r²SCAN gives a Ga atom (bonded to 5 O; 3.95 Å from the defect) (the lower in coupling of 2 such) at an O vacancy holding one H (charge +1; as H on metal; the missing O was bonded to 1 In, 1 Ga and 1 Zn; nearest metals In at 1.7 Å, Zn at 2.1 Å, Ga at 2.4 Å, In at 3.2 Å and In at 3.4 Å) in amorphous In-Ga-Zn-O (In:Ga:Zn = 2:3:1) (remark: such values missed their lab check; a learned potential made the glass; includes a lasting rearrangement of the glass) a quadrupole coupling C_Q of ⁷¹Ga of -20.3 MHz and a field-gradient asymmetry η of 0.80.
r²SCAN gives a Ga atom (bonded to 6 O; 3.48 Å from the defect) at an O vacancy (charge 0; the missing O was bonded to 3 Ga; nearest metals Ga at 1.5 Å, Ga at 1.6 Å, Ga at 2.1 Å, Ga at 3.2 Å and Ga at 3.4 Å) in amorphous Ga2O3 (remark: such values missed their lab check; a learned potential made the glass) a quadrupole coupling C_Q of ⁷¹Ga of -13.5 MHz and a field-gradient asymmetry η of 0.67.
HSE06 on r²SCAN geometries gives a Ga atom (bonded to 4 O; 3.16 Å from the defect) at interstitial H (charge +1; as a hydroxyl; nearest metals Zn at 2.4 Å, In at 2.6 Å, Zn at 2.8 Å, Ga at 3.2 Å and Ga at 3.4 Å) in amorphous In-Ga-Zn oxide (In:Ga:Zn = 3:2:1) (remark: such values missed their lab check; a learned potential made the glass) a quadrupole coupling C_Q of ⁷¹Ga of 15.5 MHz.
r²SCAN gives a Ga atom (bonded to 5 O; 3.94 Å from the defect) at an O vacancy (charge 0; the missing O was bonded to 1 In, 1 Ga and 2 Zn; nearest metals Zn at 1.7 Å, In at 1.7 Å, Zn at 1.8 Å, Ga at 2.4 Å and Ga at 3.6 Å) in amorphous In-Ga-Zn oxide (In:Ga:Zn = 1:4:1) (remark: such values missed their lab check; a learned potential made the glass) a quadrupole coupling C_Q of ⁷¹Ga of 15.9 MHz and a field-gradient asymmetry η of 0.69.
HSE06 on r²SCAN geometries predicts that a Ga atom (bonded to 4 O; 3.86 Å from the defect) at an O vacancy (charge 0; the missing O was bonded to 2 Ga and 1 Zn; nearest metals Ga at 1.5 Å, Ga at 1.5 Å, Zn at 2.3 Å, Ga at 2.9 Å and Ga at 3.3 Å) in non-crystalline Ga-Zn oxide of metal composition Ga:Zn = 2:1 (remark: such values missed their lab check; a learned potential made the glass) has a quadrupole coupling C_Q of ⁷¹Ga of 15.8 MHz.
LAK on r²SCAN geometries gives a Ga atom (bonded to 4 O; 3.51 Å from the defect) at an O vacancy with one H 2.3 Å away (charge -1; as H on metal; the missing O was bonded to 1 In and 3 Ga; the metals nearest to the vacant site are Ga at 1.6 Å, Ga at 1.7 Å, Ga at 2.3 Å, In at 2.7 Å and Ga at 3.3 Å) in non-crystalline In-Ga oxide of metal composition In:Ga = 1:2 (remark: such values missed their lab check; a learned potential made the glass; metals trap two of the electrons, and in HSE06 such forms are almost never as stable as charge +1) a quadrupole coupling C_Q of ⁷¹Ga of 26.1 MHz.
r²SCAN gives a Ga atom (bonded to 5 O at 1.85 to 1.99 Å) (the higher in coupling of 2 such) in non-crystalline Ga-Zn oxide of metal composition Ga:Zn = 5:1 (pristine, quenched model 6) (remark: such values missed their lab check; a learned potential made the glass) a quadrupole coupling C_Q of ⁷¹Ga of 8.7 MHz and a field-gradient asymmetry η of 0.62.
HSE06 on r²SCAN geometries predicts that a Ga atom (bonded to 4 O at 1.85 to 1.91 Å) in amorphous In-Ga-Zn-O (In:Ga:Zn = 1:2:1) (pristine, quenched model 8) (remark: such values missed their lab check; a learned potential made the glass) has a quadrupole coupling C_Q of ⁷¹Ga of -15.0 MHz.
LAK on r²SCAN geometries predicts that a Ga atom (bonded to 4 O; 3.73 Å from the defect) at interstitial H (charge +1; as a hydroxyl; nearest metals Ga at 2.4 Å, Ga at 2.5 Å, Ga at 2.7 Å, Ga at 2.7 Å and In at 3.5 Å) in non-crystalline In-Ga oxide of metal composition In:Ga = 1:5 (remark: such values missed their lab check; a learned potential made the glass; includes a lasting rearrangement of the glass; the sign means little, as η is near 1) has a quadrupole coupling C_Q of ⁷¹Ga of 15.8 MHz.